Computed values

Calculations on CuAlOSe (P4/nmm) (at 1 GPa) with rev-vdW-DF2 yield an electronic DOS in a window of about ±0.2 eV centered on the Fermi energy of 0.252 states/eV per atom. With r2SCANh, we obtain for rock salt aluminum nitride ([001] axis strained uniaxially by +1.5%) a computed electronic band gap of 6.06 eV. Experiment gives unstrained AlN (wurtzite, P63mc) a band gap of 5.9 eV (300 K). Calculations on Sr₅N₂SeS (Cm, no. 8) with HSE06 yield an a of 14.09 angstrom, a b of 4.966 angstrom, a c-axis length of 8.121 angstrom, a calculated density of 4.116 g/cm³, a mean distance to the closest neighbouring atom of 2.654 angstrom and a conventional unit-cell parameter β of 124.9 degrees. Calculations on B₄P₃As (I4̄2m, no. 121) ([001] axis strained uniaxially by -1%) with GFN1-xTB (tight binding) yield an average volume per atom of 12.2 Å^3/atom.